Au2InSn3 in P-6m2, neutral Au vacancy (next to 2 Au and 6 Sn), 36-atom cell
functional: DFT-PBEsol
near-Fermi-level density of states (DOS, window half-width ≈ 0.4 eV): 0.460 states/eV per atom

Hf2Zn3Ga in No. 25, Zn-site Au (next to 2 Ga and 1 Zn), 1/18 substitution
functional: DFT-r2SCAN
lattice constant a: 3.147 Å
cell length b: 4.280 Å
unit-cell edge length c: 7.412 Å
mean distance between the dopant and its 3 nearest neighbours: 2.529 Å
per-atom volume change ΔV/V0: 0.658 %

Hf2Ni2Ga, thin film exposing the (101) face, approximately 12 Å thick, indexed in the ordered unit cell, with Co on the outermost Ni sites
functional: HSEsol
computed electronic band gap: 0.0 eV

Zr2Ru3PdSi3 in No. 38, (010) surface, 5.4 Å thick film
functional: HSE12s
near-Fermi-level density of states (DOS, window half-width ≈ 0.2 eV): 0.644 states/eV per atom

LuNiAl2 in Cmcm, (001) surface, 13.5 Å film
functional: DFT-HSE06
near-Fermi-level density of states (DOS, window half-width ≈ 0.2 eV): 0.389 states/eV per atom

Nb5Ge in No. 65, neutral Nb vacancy (site 1 of 3), 24-atom supercell
functional: r2SCAN+SOC
near-Fermi-level density of states (DOS, window half-width ≈ 0.4 eV): 0.811 states/eV per atom

clinopyroxene SrCoGe2O6, (001) surface, 10.5 Å thick film
functional: PET-OMat-S (machine-learned potential)
surface formation energy: 0.8 J/m²

RuIr3 in No. 187, Ir-site Cu (next to 12 Ir), 1/27 substitution
functional: DFT-r2SCAN
lattice constant a: 2.722 Å
unit-cell edge length c: 8.726 Å
mean distance between the dopant and its 12 nearest neighbours: 2.721 Å
per-atom volume change ΔV/V0: -0.380 %

ScPdAg in No. 63, (001) surface, 10.7 Å thick film
functional: MS-B86bl
remark: doubtful: it includes the strain energy of another functional's geometry
surface formation energy: 1.3 J/m²

HfSeH2 in No. 160, neutral Hf vacancy, 32-atom simulation cell, with respect to the elemental phases
functional: N12
remark: doubtful: it includes the strain energy of another functional's geometry
energy of formation: 5.9 eV

K2NaGaAs2, (010) film, about 7 Å thick
functional: DFT-HSE06
IP: 2.4 eV

ZrSi2 in C2/c, Sn substituting for Zr, 1 in 10
functional: DFT-HSE06
near-Fermi-level density of states (DOS, window half-width ≈ 0.4 eV): 0.184 states/eV per atom